SrMg2Ir4Si4 (space group I-42m, no. 121) by DFT-PBEsol → E_f -0.73 eV atom⁻¹
TaGe2 (space group Pnma, no. 62), in the unit cell of MoGe2 by MACE-MPA-0 (machine-learned potential) → bulk modulus B 211 GPa
Ca4Zn2N2BiSb (space group P4/mmm, no. 123), P4/mmm chemical order, 0% hetero-pairs by vdW-DF3-opt1 → density of states within about 0.4 eV of the Fermi energy 0.136 states/eV per atom
VNi3Se4 (space group P-42m, no. 111), -1% (001) biaxial strain by PBEsol+DMFT → largest screened d-shell local moment in the paramagnetic phase 0.248 Bohr magnetons, instantaneous d-shell moment (maximum over sites) 1.892 Bohr magnetons, mass enhancement factor 1.564
TaS2 (space group R-3m), +3.6% uniaxial strain along [11-20] by vdW-DF → density of states within about 0.2 eV of the Fermi energy 0.573 states/eV per atom
Ta2TiMoSi4 (space group Pmm2, no. 25), uniaxial strain ε = +0.5% along [010] by DFT (r2SCAN) → density of states within about 0.2 eV of the Fermi energy 0.394 states/eV per atom, energy difference ΔE with respect to the unstrained lattice 0.287 meV atom⁻¹, tension-positive uniaxial stress 1.042 GPa
Ta2Ni2Au (space group P4/mbm) by OFR2 → density of states within about 0.2 eV of the Fermi energy 0.885 states/eV per atom
FeCoPd6 (space group P4/mmm, no. 123) by DFT (r2SCAN) → minimum optical phonon frequency ω_min at the Γ point (imaginary modes negative) 89.13 cm^-1
GaNi2Al (space group Fm-3m, no. 225) by PET-OMat-S (machine-learned potential) → GH 56.71 GPa, Young's modulus E in the Hill approximation 151.7 GPa, C11 186.0 GPa, C12 140.9 GPa, C44 103.2 GPa, Hill-averaged Poisson ratio 0.338
MgHg3Te4 (space group Amm2, no. 38) by optB88-vdW (remark: doubtful: it includes the strain energy of another functional's geometry) → E_f -0.27 eV atom⁻¹
Au2AlInO4 (space group R-3m), on the lattice of Au2AlGaO4 by DFT (r2SCAN) → C33 623.8 GPa, C44 5.95 GPa, Hill-averaged Poisson ratio 0.422
CuAlTe2 (space group Pmn2_1, no. 31) by SG4 → minimum optical phonon frequency ω_min at the Γ point (imaginary modes negative) 39.77 cm^-1
SnC (space group R3m) by DFT-PBEsol → minimum optical phonon frequency ω_min at the Γ point (imaginary modes negative) 13.60 cm^-1
C12H28NiP2Se4 (space group P21/c), at 1.5 GPa by r²SCAN+rVV10 → maximum first-shell P–neighbour separation r_max 1.830 Å, volume change -9.694 %
CaN6 (space group Fddd, no. 70), -3.6% (100) biaxial strain by DFT (r2SCAN) (remark: doubtful) → mh* (harmonic average over directions) 4.018 m₀
TbLiS2 (space group R-3m, no. 166) by hybrid DFT (HSE06) → magnetization M 1.50 μB per atom